Simulation summary

| Compound | Case | Theory | Remark | Bader charge on Hf in the ground state [e] | Q_Bader of Hf (final state, incl. core-hole charge) [e] |
|---|---|---|---|---|---|
| monoclinic HfO2(-111) hydroxylated to 2.3 bridged and 2.3 terminal OH groups/nm² | surface Hf atom (bonded to 6 O, and to N of the adsorbate; 1.5 Å below the adsorbate-free surface's top heavy atom) beside the adsorbed product of the step O-Ta(NtBu)(NEt2)2* + H2O → O-Ta(NtBu)(NEt2)(OH)* + HNEt2 (earlier: Ta(NtBu)(NEt2)3 binds at O-H and loses NEt2 as HNEt2), areal coverage of 0.76 per square nanometer | r²SCAN on r²SCAN+rVV10 geometries | the product may have lower forms | 2.64 | 2.75 |